Calculated properties

gallium monoarsenide (GaAs) (P63mc), (0001) I1 intrinsic stacking fault, repeated every 49 Å by HSE06 on r2SCAN geometries -> computed reference band gap, defect-free bulk 1.354 eV
bare W(110), reaction Hf(OiPr)4 → Hf(OiPr)3* + OiPr* (Hf(OiPr)4 = tetraisopropoxohafnium) at a full inhibitor layer of acetylacetone (enol) (bound by Hacac → C5H7O2* + ½ H2; 2.7 per nm²), 1.48 nm² cell, gas at 10 Pa by transition-state theory on rev-vdW-DF2//r2SCAN+rVV10 (remark: not checked against measurements; an unconfirmed saddle; with estimated vibrations) -> log10(k/s⁻¹) from the adsorbed state at 250 °C -18.3
gas-phase electron–CF3COOH collision process yielding the CF2C(O)OH⁺ fragment ion, a neutral F atom and 2 free electrons, parent molecule: trifluoroacetic acid by ωB97M-V//ωB97X-D3(BJ) -> 0 K thermochemical threshold energy 13.88 eV
alpha-aluminum(III) oxide (R-3c), interstitial carbon atom (C_i), net spin 1 μB at charge +1 and 0 μB at charge 0, in a metastable form at charge +1 by r2SCAN meta-GGA (remark: one charge is never the lowest (negative U)) -> total mass-weighted distortion ΔQ (+1/0) 1.28 amu^½ Å, max. atomic displacement, +1/0 0.11 angstrom
dehydrated a-SiO2 (strained, exposed Si sites, 1.4 free OH nm⁻²), F atom (bonded to Hf, and to Si of the surface) of intact adsorbed HfF4, coverage 0.69 per nm² by PBEsol ΔSCF on r2SCAN+rVV10 geometries (remark: its lab check passed, but had no case like this; one small patch, and a learned potential made the glass; the surface is metastable, as it has a lower form; partly dissociated, with a bond stretched by over 18%; at best metastable, as a reacted form is lower) -> E_B(F 1s) (adsorbate-free surface E_vac = 0, calibrated to one experimental line) 692.69 eV
aqueous-phase oxidation by H2O2 of the Si-H bond in silicon modeled as a Si(SiH3)2F-H cluster, 3 further explicit waters, etchant at 1 mol/L, multistep oxidation by r2SCAN-D4/SMD//B3LYP-D4 (remark: this method missed its lab check) -> free energy of the pre-reaction complex with respect to the isolated reactants at 25 °C 22.0 kJ/mol, ΔG_IM relative to the sum of the isolated reactants (adduct intermediate, T = 25 °C) 31.8 kJ/mol, ΔG‡ of TS2 measured from the separated reactants at 25 °C (H–O formation with Si–H and O–O scission) 62.1 kJ/mol, Gibbs energy ΔG of the post-reactive complex relative to the reactants at infinite separation (25 °C) -419.5 kJ/mol
Ge (Fd-3m) with Sb on 1.56% of the Ge sites (6.8×10²⁰ cm⁻³), periodic array of neutral dopants, at the undoped r2SCAN lattice, no spin-orbit coupling, conduction band edge taken at L by HSE06 on r2SCAN geometries (remark: not checked against measurements; the sampled k-points may miss some valleys) -> E_F − E_CBM 0.404 eV
amorphous In-Ga-Zn-O (In:Ga:Zn = 2:1:3), Zn atom (neighbours O at 1.88 and 1.96 Å; H at 1.59 Å; nearest metal Zn at 2.66 Å; 1.59 Å from the defect) at an O vacancy holding two H (charge +2; as one H on metal and a hydroxyl; the missing O was bonded to 1 In and 2 Zn; nearest metals Zn at 1.9 Å, In at 2.2 Å, Zn at 2.4 Å, In at 3.1 Å and Zn at 3.6 Å) by HSE06 ΔSCF on r2SCAN geometries (remark: not checked against measurements; a learned potential made the glass; without the cell's charged background, about 0.2 eV higher per unit of positive charge) -> E_B(Zn 2p) − ⟨E_B(Zn 2p, defect-free film)⟩ 1.25 eV
Si(001)-(2×1)-Cl surface, one P atom located just below the surface reaction site, reaction GeH4(g) + Cl* → H* + GeH3Cl(g) (exchange with a surface group; the two bonds swap partners) at a surface Si atom, 2.36 nm² cell by RPBE//r2SCAN+rVV10 (remark: not checked against measurements) -> E_ads of the unreacted molecule (negative = bound) 0.08 eV, reaction energy with both reactants and products at infinite separation 0.02 eV, reaction energy ΔE, separated reactants → adsorbed products (before desorption) 1.13 eV
gaseous C4H7O2 (SMILES [CH]1COCCO1) by ωB97M-V//ωB97X-D3(BJ) (remark: not checked against measurements) -> adiabatic ionization potential 6.36 eV
gaseous Ti(CH3)Br3 by ωB97X-D3(BJ) -> magnitude of the dipole moment 1.67 D
clean (0001) surface of ruthenium, HfI4 adsorbed on a full inhibitor layer of butanal (bound by butanal → C4H7O* + ½ H2; 3.8 per nm²), 1.57 nm² cell by r2SCAN+rVV10 (remark: not checked against measurements; it binds more strongly between the inhibitors) -> energy of molecular adsorption, with negative values meaning bound -0.63 eV
amorphous In-Ga-Zn-O (In:Ga:Zn = 3:1:2), Zn atom (bonded to 5 O; to 4 O without the defect; 3.55 Å from the defect) at interstitial H (charge -1; as H on metal; nearest metals Ga at 1.6 Å, Zn at 2.1 Å, In at 3.1 Å, Zn at 3.2 Å and In at 3.3 Å) by HSE06 on r2SCAN geometries (remark: such values missed their lab check; a learned potential made the glass; usually not the lowest form at this charge; includes a lasting rearrangement of the glass; the sign means little, as η is near 1) -> nuclear quadrupole coupling constant C_Q of ⁶⁷Zn 18.4 MHz
reaction between adsorbed acetylacetonate and adsorbed atomic oxygen forming CH3C(O)CHC(CH2)O* and OH* on Mo(321), acac: acetylacetonate by rev-vdW-DF2 (remark: this method missed its lab check) -> activation energy relative to the separately adsorbed reactants 1.26 eV
PtAl$_2$ (Fm$\bar{3}$m), substitutional Cl on the Pt site by LAK + defect scattering theory (remark: not checked against measurements) -> specific residual resistivity (dilute limit) 14.2 μΩ cm per at.%
the reaction H2O* + Cl* → HCl* + OH* on Al-terminated RuAl(100) by RPBE//rev-vdW-DF2 (remark: not checked against measurements) -> reaction energy E_rxn, non-interacting separate adsorbates 0.89 eV